Within r2SCAN, the $\mathrm{K_{Al}}$ defect in aluminum (Fm$\bar{3}$m) is found to have a magnetic moment of K of 0 μB, a relaxation volume of 23.2 Å³ and a shortest K-Al distance of 2.98 Å.
The $\mathrm{K_{Al}}$ defect in copper dialuminide (I4/mcm) was studied in r2SCAN, where its magnetic moment of K equals 0 μB, its relaxation volume equals 19.5 Å³, its shortest K-Cu distance equals 2.87 Å and its shortest K-Al distance equals 2.95 Å.